Calculated properties

Crystal	Space group	Functional	Result
BiScO4	P2/c	r2SCAN	O 2p electron count per atom (filled states) 5.0; normalized first moment of the occupied O 2p projected density of states about the VBM -1.87 eV
YMgZnGa	F-43m	r2SCAN	unscreened plasma energy of the conduction electrons 4.44 eV; lowest volume plasmon energy E_p 13.10 eV; solar absorptivity of the opaque material 35 %; visible light transmittance of a 10 nm film 16 %; absorptive part ε_2 of the interband dielectric function averaged from 800 to 2500 nm 53